First-principles data

Task: estimate the r²SCAN + T-matrix and Boltzmann transport result for Mn on Si's site in 4H-SiC [P63mc] (4H polytype, quasi-cubic (k) Si site, charge +1, 2 unpaired electrons, no free-carrier scattering, 1e20 defects/cm³, averaged over directions) (remark: this method missed its lab check on dopants that give free carriers; the defect's scattering is probably a little low; leaves out scattering by the defect's spin or reorientation).
Answer: phonon thermal conductivity degradation (T = 300 K) 44 % and extra thermal resistivity at T = 300 K 1.9 m K/kW